First-principles data

With r²SCAN, we obtain for a (1 1 0) slab of PdPt5Zn4 (No. 123) (thickness t = 7.9 Å) a γ_surf of 1.79 J/m².
With PET-OMAD-S+D3(BJ) (machine-learned potential), we obtain for a (0 1 0) slab of PdSrTe3Zr (No. 11) (thickness t = 4.1 Å) a γ_surf of 0.89 J/m².
Calculations on Ag3S8Ti3 (No. 166) with HSE yield a DOS within ~0.4 eV of E_F of 0.247 states/eV per atom.
Calculations on a neutral vacancy on the scandium sublattice (9-fold site) in AsCo2Sc5 (No. 69) (pure-element reservoirs, 32-atom supercell) with GGA-PBEsol yield a ΔE_f of 1.79 eV.
With GGA-PBEsol, we obtain for a sulfur substitutional on oxygen in eta-carbide-type Cu3OTi3 (1 of 4 replaced) a ΔE_sub of 3.23 eV.
With PBEsol+DMFT, we obtain for an arsenic substitutional on aluminum in L21 AlCo2Fe (1 of 8 replaced) a long-time d-shell moment in the paramagnet (maximum over sites) of 2.554 μ_B and a largest instantaneous d-shell magnetic moment of 2.762 μ_B.
Calculations on a neutral vacancy on the yttrium sublattice (11-fold site) in RuSb2Y6 (No. 189) (27-atom host supercell) with r²SCAN yield an average outward relaxation of the first-neighbor shell around the defect of -0.021 angstrom and a max. displacement of host atoms of 0.450 angstrom.
Calculations on Co4Hf3Si4 (No. 71) with r²SCAN yield a DOS within ~0.4 eV of E_F of 0.602 states/eV per atom.
With GGA-PBEsol, we obtain for a (11-20) slab of Co4Ir3Rh (No. 160) (thickness t = 5.3 Å) a γ_surf of 2.92 J/m².
With r²SCAN, we obtain for a lead substitutional on silver in Ag2Cr2O7 (disilver dichromate) (No. 12) (1 of 6 replaced) a unit cell dimension a of 7.336 angstrom, a b-axis length of 9.113 angstrom, a unit cell dimension c of 4.885 angstrom, an average distance from the impurity site to the 6 nearest atoms of 2.512 angstrom and a relative variation of the volume per atom of 1.144 %.
Calculations on the neutral silicon self-interstitial in Co2Hf3NiSi3 (No. 156) (36-atom host supercell) with r²SCAN yield a DOS within ~0.4 eV of E_F of 0.486 states/eV per atom.
Calculations on a (10-10) slab of Co5Ni (No. 189) (thickness t = 3.7 Å) with r2SCAN+rVV10 yield a work function Φ of 4.56 eV.